Calculated properties

## Na3As-type trirubidium arsenide (P6₃/mmc), -2% (0001) biaxial strain
PBE results
energy relative to the unstrained structure: 3.064 meV per atom
avg. in-plane stress (+ = tension): -0.570 GPa

## CePd₂Si₂ (I4/mmm), -2.4% (001) biaxial strain
LAK results
remark: doubtful: it includes the strain energy of another functional's geometry
energy relative to the unstrained structure: 45.56 meV per atom

## Sn₂Ge₂SSe₃ (R3̄m), +2.4% (0001) biaxial strain
PBEsol results
energy relative to the unstrained structure: 7.117 meV per atom
avg. in-plane stress (+ = tension): 2.096 GPa

## Rb₂K₃Cl₅ (C2/m), +1% (001) biaxial strain
PBEsol results
energy relative to the unstrained structure: 0.169 meV per atom
avg. in-plane stress (+ = tension): 0.341 GPa